We ran r2SCAN+D3(BJ) on AgGeSeS$_2$ [C2/m, #12] ((001) plane strained biaxially by +3%) and found that its density of states within about 0.2 eV of the Fermi level is 0.620 states/eV per atom, its energy relative to the unstrained cell is 6.467 meV/atom and its mean in-plane stress, positive in tension is 1.489 GPa.
We ran r²SCAN on α-boron (remark: without LO-TO splitting) and found that its highest zone-center phonon frequency is 1193 cm-1.
We ran PET-OMat-S (machine-learned potential) on TaN [P-62m] (+0.8% biaxial strain in the (0001) plane) (remark: without LO-TO splitting) and found that its highest zone-center phonon frequency is 638 cm-1.
When GaIn$_3$SbPAs$_2$ [Cm, #8] is calculated with LDA, the lowest optical phonon at the zone centre (negative if imaginary) is 36.04 cm⁻¹.
We ran MACE-MPA-0 (machine-learned potential) on Co3CuAl2 [P4mm] (+3% biaxial strain in the (001) plane, other dimensions held) (remark: without LO-TO splitting) and found that its highest zone-center phonon frequency is 258 cm-1.
We ran r²SCAN on AuNiTaTi [P4mm, #99] and found that its resistivity from phonons at 300 K (in the basal plane) is 12.37 μΩ cm, its resistivity from phonons at 300 K (along c) is 27.05 μΩ cm, its electron-phonon coupling constant λ is 0.244 and its electrons' mean free path at 300 K is 8.780 nm.
We ran r²SCAN on InAuAg$_2$ [P4/mmm, #123] and found that its density of states within about 0.2 eV of the Fermi level is 0.277 states/eV per atom, its mean Fermi velocity is 12.62 10⁵ m/s, its Drude plasma energy (mean over directions) is 8.537 eV, its Drude plasma energy (in the basal plane) is 8.796 eV, its Drude plasma energy (along c) is 7.994 eV and its resistivity times mean free path, ρλ (mean over directions) is 9.266 10⁻¹⁶ Ω m².
We ran PET-OMAD-S (machine-learned potential) on AlWCo$_2$ [P4/mmm, #123] and found that its volume is 12.0 Å³/atom.
When CsNbO$_3$ (cesium niobate) [R3m, #160] is calculated with LDA (remark: without LO-TO splitting), the highest zone-center phonon frequency is 594 cm-1.
We ran MACE-MPA-0 (machine-learned potential) on TaNaO$_2$ [P6$_3$/mmc, #194] and found that its shear modulus (Hill average) is 106.8 GPa, its Young's modulus (Hill average) is 265.2 GPa, its elastic constant C11 is 356.1 GPa, its elastic constant C12 is 136.0 GPa, its elastic constant C13 is 72.50 GPa and its elastic constant C33 is 288.1 GPa.
When In$_2$CdSiN$_4$ [I-42m, #121] (P = 10 GPa) is calculated with mBEEF, the volume is 12.9 Å³/atom.
We ran SOGGA on TiNb2C2 [Immm] and found that its formation energy is -0.69 eV/atom.
When Fe$_2$Pt$_5$Pd [I4/mmm, #139] is calculated with EAM (force field) (remark: not the ground state), the bulk modulus is 270 GPa.
We ran r2SCAN+D3(BJ) on HgBeMg$_2$Te$_4$ [P-42m, #111] and found that its hole mass (harmonic mean over directions) is 0.307 m_e and its energy of mixing from Be3HgTe4 and Mg3HgTe4 in the P-43m structure is 13.39 meV/atom.
When CdInAs$_2$ [P2/m, #10] is calculated with GGA-PBEsol, the lowest optical phonon at the zone centre (negative if imaginary) is 51.03 cm⁻¹.
When Sb2SO6 [C2/c] (-0.75% biaxial strain in the (010) plane) is calculated with GGA-PBEsol, the lowest optical phonon at the zone centre (negative if imaginary) is 57.59 cm⁻¹, the mean electronic relative permittivity is 4.819 and the long-wavelength refractive index (mean over directions) is 2.195.
We ran LDA on BaHBrCl [Pm] and found that its mean electronic relative permittivity is 3.256 and its long-wavelength refractive index (mean over directions) is 1.805.
We ran DD-RSH-CAM+SOC on ZrBa$_6$O$_8$ [Fm-3m, #225] and found that its computed band gap is 5.27 eV.
When half-Heusler GaPtTa is calculated with HSE, the computed smallest direct gap is 1.643 eV.
When Al4NPAs2 [P-42m] (-1% biaxial strain in the (001) plane) is calculated with GFN1-xTB (tight binding), the energy relative to the unstrained cell is 1.212 meV/atom and the mean in-plane stress, positive in tension is -1.026 GPa.
We ran HSEsol on TiFeNiAl [F-43m] (+4.5% biaxial strain in the (001) plane) (remark: doubtful) and found that its density of states within about 0.2 eV of the Fermi level is 0.276 states/eV per atom, its spin polarisation near the Fermi level is 66.10 % and its largest spin moment on one atom is 1.810 μB.
When ZnMg$_2$Te$_3$ [Cc, #9] is calculated with HSE (remark: without LO-TO splitting), the highest zone-center phonon frequency is 266 cm-1.
When In$_2$HgCu$_2$Se$_5$ [Cm, #8] is calculated with MACE-MPA-0+D3(BJ) (machine-learned potential), the volume is 25.4 Å³/atom.
When Cd$_3$BeS$_2$Te$_2$ [Cm, #8] is calculated with r²SCAN, the formation energy is -0.64 eV/atom.